Crystal; Symmetry; Case; Theory; Remark; Result
monoclinic PdV5; C2/m; -; PBEsol; without LO-TO splitting; highest zone-center phonon frequency 326 cm⁻¹
TiO2-II; Pbcn; In substituting for Ti, 1 in 16; r2SCAN; -; "net spin moment of the cell 0.950 μB; largest spin moment on one atom 0.087 μB"
monoclinic Ni7Pt2Co2 (100) surface; C2/m; 11.4 Å film; PBEsol; -; work function 5.01 eV
Np2Rh2In; P4/mbm; (100) surface, 3.7 Å film; PBEsol; -; net magnetic moment 1.57 μB per atom
trigonal FeRaLiF6; P312; -; mBEEF; -; largest spin moment on one atom 4.274 μB
trigonal AlFeNaH6; P312; -; PBEsol+DMFT; -; "largest lasting moment of a d shell in the paramagnet 0.046 μB; largest instantaneous moment of a d shell 1.292 μB"
trigonal Sn6MgBa2; P-3m1; -; r2SCAN; -; theoretical band gap 0.00 eV
simple hexagonal graphite (carbon); -; B_C defect, 1 in 36; PET-OMat-S (machine-learned potential); doubtful: it includes the strain energy of another functional's geometry; substitution energy 0.90 eV
triclinic Ge3STe2; P1; neutral V_Te defect (site 1 of 4), 48-atom cell, from the pure elements; LDA; doubtful: it includes the strain energy of another functional's geometry; formation energy 1.49 eV
tetragonal MnRbP (101) surface; P4/nmm; 14.5 Å film; HSE12s; -; "density of states within about 0.2 eV of the Fermi level 0.340 states/eV per atom; largest spin moment on one atom 4.156 μB"
monoclinic Ti6CN2O3 (100) surface; C2/m; 6.4 Å film; PBEsol+DMFT; -; "largest lasting moment of a d shell in the paramagnet 0.196 μB; largest instantaneous moment of a d shell 1.503 μB; mass enhancement of the quasiparticles 1.255"
SbAsO3; -; neutral V_Sb defect in a sheet, 30-atom cell; HSE06; doubtful; ionization potential 7.19 eV
hexagonal ZnMn2C; P63/mmc; -; r2SCAN; doubtful: it includes the strain energy of another functional's geometry; formation energy -0.09 eV per atom
tetragonal PtSnO4; I41md; -; r2SCAN; -; formation energy -1.23 eV per atom
rhombohedral In2Cu17; R-3m; Ni_Cu defect (14-fold site), 1 in 34; PBEsol; -; density of states within about 0.4 eV of the Fermi level 0.365 states/eV per atom
beta-molybdenum disilicide; P6222; Gd_Mo defect, 1 in 9; HSE06; doubtful; "net spin moment of the cell 6.75 μB; largest spin moment on one atom 6.885 μB"